Calculated properties

triclinic C₈H₆N₆O₅ [P1̄] was studied in r2SCAN+rVV10, where its formation enthalpy equals -0.03 eV atom⁻¹.
tetragonal Cu₂S₄SnZn [I4̄] was studied in r²SCAN, where its electron occupation of the 3d subshell per copper atom equals 9.8, its occupied Cu 3d band centre relative to the VBM equals -1.85 eV, its electron occupation of the 3d subshell per zinc atom equals 10, its occupied Zn 3d band centre relative to the VBM equals -7.37 eV, its electron occupation of the 5s subshell per tin atom equals 1.2 and its occupied Sn 5s band centre relative to the VBM equals -9.20 eV.
monoclinic Al₂AuHf₂ [C2/m] was studied in r²SCAN, where its real part of the dielectric function at 633 nm equals -0.48 and its imaginary dielectric function ε_2(633 nm) equals 19.
tetragonal AlGeLi₄Pt₂ [P4̄m2] was studied in r²SCAN, where its g(E_F) equals 0.31 per eV per atom.
Within r2SCAN+U, cubic Cl₁₂Cs₃Pu₄ [Im3̄] is found to have a calculated VBM-to-CBM gap of the insulating spin channel of 6.15 eV.
Within r²SCAN, hexagonal Co₃Ir [P6̄m2] is found to have a ρλ along the worst axis of 7.73 ×10⁻¹⁶ Ω m² and a spin polarization P of the electric current of 41 %.
hexagonal CuLaSn [P6₃/mmc] was studied in r²SCAN, where its bare conduction-electron plasma energy E_p equals 2.01 eV, its minimum unscreened ħω_p over polarizations equals 1.24 eV, its lowest plasmon excitation energy equals 12.57 eV, its fraction of incident sunlight absorbed by an opaque specimen equals 50 %, its visible light transmittance of a 10 nm film equals 36 % and its width of the hyperbolic region equals 0.00 eV.
Within HSE, monoclinic ClPmSe [P2₁/m] (remark: 4f levels left out) is found to have a calculated band gap E_g of 2.99 eV.